Task: estimate the LAK + defect scattering theory result for off-center F on W's site in W in Im-3m, no. 229 (remark: spin-orbit coupling would change it).
Answer: residual resistivity increase per at.% of defects, dilute limit 19.9 μΩ cm per at.%

Q: What does DD-PBE0 on HSE06 geometries give for the zinc-zinc pair (Zn_Si–Zn_Si) in diamond cubic Si in Fd-3m, no. 227 (charge -1, spin 1/2, about C2h symmetry, nucleus: Si with 4 Si at 2.34 to 2.36 Å, 2.34 Å from the atom with the most spin, mean of 4 alike) (remark: probably depends on the cell's size; the isotropic part lacks core polarization)?
A: The ²⁹Si a_iso is 0.76 MHz and the anisotropic ²⁹Si hyperfine constant b (A∥ = a + 2b) is -2.30 MHz.

Q: What does harmonic transition-state theory on rev-vdW-DF2 give for AlH(CH₃)₂Cl(a) → Al(CH₃)₂Cl(a) + H(a) on RhAl(110)-Al/Rh (remark: this method missed its lab check on barriers)?
A: The log10 of the reverse reaction rate per site in s⁻¹ at unit coverages and 300 °C is 12.9.

Task: estimate the r²SCAN result for zinc in an interstitial position in zincblende Si₀.₅Ge₀.₅ (ordered alloy, ground-state structure in each charge state) (remark: not checked against measurements).
Answer: relaxation volume in charge state +2 with the Fermi level at the valence band maximum 13.7 Å³, trace of the relaxation volume tensor for q = +2, EF at the CBM 8.0 Å³, gradient of formation energy against tensile biaxial strain, (001) plane, charge +2, p-type limit (EF at VBM) -94 meV/% and formation energy change per unit tensile strain under [110] uniaxial stress, q = +2, EF at the valence band maximum -45 meV/%

Task: estimate the r2SCAN+rVV10//rev-vdW-DF2 result for CH₃O on Ni(111) (remark: the same calculation in rev-vdW-DF2 missed its lab check).
Answer: ΔE_form with CH₄, H₂O and H₂ gases as the energy reference 0.31 eV

Task: estimate the rev-vdW-DF2 result for the fragmentation of surface-bound Al(N(CH₃)₂)2F into the adsorbates Al(N(CH₃)₂)F and N(CH₃)₂ on γ-TiAl(110) terminated by aluminum (remark: this method puts whole depositions too far uphill).
Answer: ΔE_rxn (species adsorbed separately) 0.31 eV

Q: What does r²SCAN give for a Zn atom (bonded to 4 O; 3.90 Å from the defect) at an O vacancy (charge 0; the missing O was bonded to 1 Ga and 3 Zn; nearest metals Zn at 2.1 Å, Zn at 2.1 Å, Zn at 2.5 Å, Ga at 2.6 Å and Ga at 3.1 Å) in amorphous In-Ga-Zn-O (In:Ga:Zn = 1:3:6) (remark: not checked against measurements; a learned potential made the glass; with the core hole its sign may differ)?
A: The initial-state contribution to the Zn 1s binding energy shift from the average over Zn atoms in the defect-free film is 0.04 eV and the ΔEB(Zn 1s, initial state) with respect to the same site in the defect-free cell is 0.05 eV.

Task: estimate the r2SCAN+rVV10//rev-vdW-DF2 result for the reaction Al(CH3)F* → Al(CH3)* + F* on Al/Ni-terminated NiAl(110) (remark: this method puts whole depositions too far uphill).
Answer: ΔE_rxn (species adsorbed separately) 0.87 eV